diamond cubic elemental silicon [Fd-3m, #227], C_i defect, charge -1, Cs symmetry, atom: the defect's C, with 3 Si as neighbours by DFT-r2SCAN -> single-atom (Einstein) wavenumber (stiffest axis, with all other atoms held) 905 cm-1, single-atom (Einstein) wavenumber (middle axis, with all other atoms held) 753 cm-1, single-atom (Einstein) wavenumber (softest axis, with all other atoms held) 212 cm-1
monoclinic hafnium dioxide, N_O-Si_Hf pair, charge +3, at a 3-fold site of O, C1 symmetry, atom: the defect's N, with 2 O, 1 Si and 1 Hf as neighbours by DFT-r2SCAN -> single-atom (Einstein) wavenumber (stiffest axis, with all other atoms held) 839 cm-1, single-atom (Einstein) wavenumber (middle axis, with all other atoms held) 631 cm-1, single-atom (Einstein) wavenumber (softest axis, with all other atoms held) 576 cm-1
α-quartz silicon dioxide [P3221, #154], F_O-Va_Si pair, charge 0, C1 symmetry, atom: the defect's F, with 1 Si as neighbours by DFT-r2SCAN -> single-atom (Einstein) wavenumber (stiffest axis, with all other atoms held) 747 cm-1, single-atom (Einstein) wavenumber (middle axis, with all other atoms held) 235 cm-1, single-atom (Einstein) wavenumber (softest axis, with all other atoms held) 210 cm-1
β-trisilicon tetranitride, C_i defect, charge -1, Cs symmetry, atom: the defect's C, with 1 N and 3 Si as neighbours by RPBE at r²SCAN's lattice -> single-atom (Einstein) wavenumber (stiffest axis, with all other atoms held) 896 cm-1
alpha-Al2O3 [R-3c], P on Al's site, charge +2, C3 symmetry, atom: the defect's P, with 6 O as neighbours by HSE06 at r²SCAN's lattice -> single-atom (Einstein) wavenumber (stiffest axis, with all other atoms held) 580 cm-1